LiAg2CeF6 in Fm-3m / r2SCAN+U (remark: the magnetic order is undecided) / max. atomic moment: 0.72 μ_B / J<sub>s</sub>: 0.06 T / abs((N_↑ − N_↓)/(N_↑ + N_↓)) at E<sub>F</sub>: 89 % / energy gain of the FM state over the most stable alternative spin configuration: 1 meV per magnetic atom
Sr<sub>4</sub>Ca<sub>2</sub>Mn<sub>2</sub>TiGe<sub>3</sub>O<sub>18</sub> in P-3, #147 / DFT (r2SCAN) / max. atomic moment: 2.43 μ_B / J<sub>s</sub>: 0.00 T / energy gain of the FM state over the most stable alternative spin configuration: -13 meV per magnetic atom
SrCr<sub>2</sub>O<sub>4</sub> in Pmmn, #59 / r2SCAN+U / max. atomic moment: 2.41 μ_B / J<sub>s</sub>: 0.00 T / energy gain of the FM state over the most stable alternative spin configuration: -29 meV per magnetic atom
La<sub>3</sub>Fe<sub>4</sub>Si<sub>2</sub>B<sub>2</sub>I in I-4m2, #119 / DFT (r2SCAN) (remark: the magnetic order is undecided) / max. atomic moment: 1.83 μ_B / J<sub>s</sub>: 0.36 T / abs((N_↑ − N_↓)/(N_↑ + N_↓)) at E<sub>F</sub>: 45 % / energy gain of the FM state over the most stable alternative spin configuration: 0.0 meV per magnetic atom
Ti<sub>7</sub>V<sub>2</sub>Sn<sub>2</sub>C<sub>8</sub> in R-3m, #166 / DFT (r2SCAN) (remark: the magnetic order is undecided) / max. atomic moment: 0.40 μ_B / J<sub>s</sub>: 0.06 T / abs((N_↑ − N_↓)/(N_↑ + N_↓)) at E<sub>F</sub>: 14 % / energy gain of the FM state over the most stable alternative spin configuration: 0.0 meV per magnetic atom
FePd<sub>3</sub>Pb in I4/mmm, #139 / DFT (r2SCAN) (remark: the magnetic order is undecided) / max. atomic moment: 3.43 μ_B / J<sub>s</sub>: 0.00 T / abs((N_↑ − N_↓)/(N_↑ + N_↓)) at E<sub>F</sub>: 0.00 % / energy gain of the FM state over the most stable alternative spin configuration: -4 meV per magnetic atom
CeNdAl<sub>2</sub>O<sub>6</sub> in R32, #155 / r2SCAN+U (remark: 4f moments left out; the magnetic order is undecided) / max. atomic moment: 0.95 μ_B / J<sub>s</sub>: 0.11 T / energy gain of the FM state over the most stable alternative spin configuration: 0.0 meV per magnetic atom
Cr<sub>4</sub>O<sub>5</sub>F<sub>2</sub> in P-1, #2 / r2SCAN+U+rVV10 / max. atomic moment: 2.38 μ_B / J<sub>s</sub>: 0.00 T / energy gain of the FM state over the most stable alternative spin configuration: -31 meV per magnetic atom
TaFeRu<sub>2</sub> in Fm-3m, #225 / DFT (r2SCAN) / max. atomic moment: 3.48 μ_B / J<sub>s</sub>: 0.95 T / abs((N_↑ − N_↓)/(N_↑ + N_↓)) at E<sub>F</sub>: 18 % / energy gain of the FM state over the most stable alternative spin configuration: 167 meV per magnetic atom
NiMn<sub>3</sub>Ge<sub>4</sub>O<sub>16</sub> in Immm, #71 / r2SCAN+U / max. atomic moment: 2.57 μ_B / J<sub>s</sub>: 0.00 T / energy gain of the FM state over the most stable alternative spin configuration: -7 meV per magnetic atom
MnCrHfO<sub>7</sub> in P-3, #147 / DFT (r2SCAN) / max. atomic moment: 2.50 μ_B / J<sub>s</sub>: 0.00 T / energy gain of the FM state over the most stable alternative spin configuration: -1 meV per magnetic atom
Ba<sub>2</sub>BiCuO<sub>6</sub> in Fm-3m, #225 / r2SCAN+U / max. atomic moment: 0.79 μ_B / J<sub>s</sub>: 0.00 T / abs((N_↑ − N_↓)/(N_↑ + N_↓)) at E<sub>F</sub>: 0.00 % / energy gain of the FM state over the most stable alternative spin configuration: -94 meV per magnetic atom